Compound, System, Method, Remark, ΔE_ads for the molecularly adsorbed state (negative = stable) [eV]
"SiOCH model surface of methylated a-SiO2 (2.8 Si-CH3/nm², 1.4 OH/nm²)", "butylamine adsorbed, 1.45 nm² surface unit cell", r2SCAN+rVV10, not checked against measurements; one patch of a glass that a learned potential made; the slab may have a lower form, -1.05
Ru(0001) (clean surface), "HfCl4 adsorbed on a full inhibitor layer of isopropanol (bound by iPrOH → C3H7O* + ½ H2; 3.8 per nm²), less one molecule per cell,, 1.57 nm² surface unit cell", optB88-vdW//r2SCAN+rVV10, "not checked against measurements; the inhibitors move aside, over an unknown barrier", -3.01